Calculated properties

DFT (r2SCAN) run on ZnBeSi2N4 in Pc, (010) surface finished: ionization potential = 5.81 eV